F substituting for O in a Ti₃AlC(001)/monoclinic HfO₂(001)/Ti₃AlC(001) stack (site in the monoclinic-phase HfO₂ film with 3 Hf bonds, 5.4 Å from the electrode's outermost plane at interface 1, 7.5×10¹³ cm⁻²) was studied in LAK (remark: one site in one model), where its charge state at the electrode's Fermi level equals 1 e.